Calculated properties

compound; functional; remark; activation barrier from the separately adsorbed reactants [eV]
Langmuir–Hinshelwood step Zn(C₂H₅)(a) + H(a) → Zn(a) + C₂H₆(a) on the (0001) face of Ru; rev-vdW-DF2; this method missed its lab check; 1.32
Langmuir–Hinshelwood step AlBr(a) + H(a) → Al(a) + HBr(a) on the (321) face of Mo; optB88-vdW//rev-vdW-DF2; "the same calculation in rev-vdW-DF2 missed its lab check; only an estimate, as no saddle converged"; 2.35